DFT results

Calculations on a neutral S vacancy in HfSnS2 (R-3m) (36-atom cell) with PBEsol yield a density of states within about 0.4 eV of the Fermi level of 0.469 states/eV per atom.
With r²SCAN, we obtain for Y substituting for Ru in pyrite-type ruthenium dioxide (1/8 substitution) a density of states within about 0.4 eV of the Fermi level of 0.568 states/eV per atom.
Calculations on a neutral Ag antisite on the Pt site (site 4 of 4) in tetragonal Pt₉AgCu₂ (P4/mmm) (48-site supercell) with r2SCAN+SOC yield a density of states within about 0.4 eV of the Fermi level of 0.828 states/eV per atom.
With r²SCAN, we obtain for B substituting for C (next to 4 Ge) in monoclinic ordered Sn₀.₅Ge₂.₅C (Cm) (1/8 substitution) a density of states within about 0.4 eV of the Fermi level of 0.076 states/eV per atom.